Computed values

formula	space group	system	method	remark	result
PtRu	C2/m	zinc replacing platinum, sublattice concentration 1/18	BEEF-vdW	-	near-Fermi-level density of states (DOS, window half-width ≈ 0.4 eV) 0.997 states/eV per atom
YScInN3	P4/nmm	(001) surface, 13.9 Å film	HSE06	-	electron affinity 2.18 eV
Co4Ni4Pd4Pt	I4/m	-	r²SCAN	doubtful: it includes the strain energy of another functional's geometry	alloy formation enthalpy from the I4/m parent compounds Co4Pt5Ni4 and Co4Pd5Ni4 10.58 meV/atom
BaCu2Sb2Se6	P-1	(010) facet, t_film = 20.4 Å	PBEsol	-	electron affinity 4.88 eV